First-principles data

At the r²SCAN level, TlKIn2O2 (Cm) (at 4 GPa) shows a longest Tl bond length in the first coordination shell of 3.663 angstrom and a volume change of -11.35 %.